DFT results

monoclinic O₈Pd₃Sn in P2/m
functional: r²SCAN
E_f: -0.8 eV per atom

orthorhombic Al₂As₄GeMg in Pmn2₁
functional: r²SCAN
shear modulus of elasticity: 36 GPa
elastic modulus (E): 91 GPa

rhombohedral As₂Se₃ in R-3m
functional: r2SCAN+rVV10
ρ_calc: 5.56 g/cm3
energy relative to competing phases: 36 meV/atom
cohesive energy of the solid: 2.95 eV per atom
measured: As2Se3 (amorphous): density = 4.58 g/cm³ (298 K); As2Se3 (phase not stated): cohesive energy = 2.93 eV per atom (heats of formation)

orthorhombic InPS₂Zn₂ in Cmc2₁
functional: r2SCAN+rVV10
ρ_calc: 4.41 g/cm3
energy relative to competing phases: 45 meV/atom
cohesive energy of the solid: 3.34 eV per atom

hexagonal Cs₂Pt in P6₃/mmc
functional: r²SCAN
E_f: -0.1 eV per atom

rhombohedral RhRu₃Sb₉Te₃ in R3
functional: r²SCAN
magnetic moment: 0.0 μB/atom

LiLa2Mg16 in R3m, (11-20) surface
functional: r²SCAN
γ_surf: 0.9 J m⁻²

tetragonal K₃O₁₂RbTa₄ in P4/mmm
functional: r²SCAN
ion-clamped dielectric constant (r²SCAN): 4.88

rhombohedral B₄C₃Ti₅ in R-3m
functional: r²SCAN
shear modulus of elasticity: 227 GPa
elastic modulus (E): 525 GPa

monoclinic O₆Te₂Th in P2₁/c, temperature: 300
functional: r2SCAN+rVV10
phonon thermal conductivity κph in the direction where it is highest, from the Boltzmann equation with r2SCAN at room temperature: 1.69 W/(m·K)
average LTC at room temperature excluding isotope scattering, from r2SCAN Boltzmann transport calculations: 1.47 W/(m·K)
Γ_4ph/Γ_total of heat-carrying phonons at room temperature (r2SCAN, BTE): 14.0 %
mean free path above which phonons carry half of the heat at room temperature (Boltzmann transport, r²SCAN): 22.4 nm
r2SCAN-BTE κl ∥ a at room temperature: 1.68 W/(m·K)
b-axis lattice thermal conductivity at room temperature from the Boltzmann transport equation with r2SCAN: 1.46 W/(m·K)

cubic IrTe₃ in Im-3
functional: r2SCAN+rVV10
compression modulus: 84 GPa

rhombohedral BiO₃Sc in R-3
functional: r²SCAN
E_f: -2.5 eV per atom

rhombohedral Ca₂N₃Zr₂ in R-3m
functional: optB86b-vdW
ρ_calc: 4.66 g/cm3
energy relative to competing phases: 31 meV/atom
density of states at the Fermi energy: 0.31 per eV per atom

rhombohedral B₃P₂S in R-3m
functional: HSE06+D3
calculated energy band gap: 0.1 eV

cubic LaPtSb in F-43m
functional: r2SCANh
volume: 26 Å3/atom

cubic Au₂Zn₃ in Pm-3m
functional: a learned potential, on a structure that the potential relaxed and DFT didn't
equilibrium volume V0 from ML force field relaxation only (no DFT relaxation): 15.79 Å3/atom
formation energy from a machine-learning potential on its own relaxed structure without DFT relaxation: -0.189 eV per atom
ML-potential decomposition energy (negative if stable, structure relaxed by the potential and not by DFT): 56 meV/atom

monoclinic CsRbTe₃Zr(11-1) slab in P2₁/c
functional: r²SCAN
γ_surf: 0.2 J m⁻²

trigonal Al₁₃N₁₄Sc in P3
functional: r²SCAN
E_f: -1.6 eV per atom

monoclinic MoO₅Pb₂ in C2/m, temperature: 300
functional: Boltzmann equation in PET-MAD, on a structure that the potential relaxed and DFT didn't
mean frequency-normalised phonon linewidth at room temperature from MLIP-based Boltzmann transport: 25.98 %

orthorhombic CdTe₂ in Pnnm, temperature: 600, bands: hse06, carriers: holes, doping: 19
functional: r2SCAN's bands fitted to HSE06's (with spin-orbit coupling)
SOC-included HSE06 gap of the input bands: 0.47 eV

tetragonal Al₂SnTe in I-42d, temperature: 300
functional: Boltzmann equation in PET-MAD, on a structure that the potential relaxed and DFT didn't
mean lattice thermal conductivity κL at room temperature (BTE, machine learning potential): 18.77 W/(m·K)
phonon thermal conductivity in the direction of highest conductivity at room temperature from Boltzmann transport calculations with an ML potential: 19.29 W/(m·K)
lowest principal lattice thermal conductivity (LTC) at room temperature from a phonon BTE calculation with a machine learning potential (MLP): 17.71 W/(m·K)
ratio of maximum to minimum directional lattice thermal conductivity at room temperature from the Boltzmann transport equation with a machine learning interatomic potential: 1.09
κL,avg (300 K, isotopically pure, BTE, MLIP): 20.12 W/(m·K)
mean frequency-normalised phonon linewidth at room temperature from MLIP-based Boltzmann transport: 0.55 %

orthorhombic AlCl₃ in Fddd
functional: r²SCAN
magnetic moment: 0.0 μB/atom

rhombohedral AgTe₂Y in R3m
functional: HSE
calculated energy band gap: 1.3 eV

monoclinic GeMn₄Si₃ in P2₁
functional: r²SCAN
magnetic moment: 1.0 μB/atom